r2SCAN+rVV10 gives the reaction SiH3Cl(g) → SiH2Cl* + H* (dissociative adsorption; SiH2Cl goes to the Ge rest atom and H to the Ge adatom) at an adatom and the nearest rest atom (bare Ge and bare Ge) on clean (111) surface of germanium in its 2×2 adatom reconstruction (1.66 nm² cell) a d(Si–Ge) at the TS (bond formed) of 2.49 Å, a d(H–Ge) at the TS (bond formed) of 1.82 Å, a R(Si-H) in the transition-state geometry, bond broken of 1.66 Å and a lower bound on the imaginary frequency of the transition state of 81 cm⁻¹.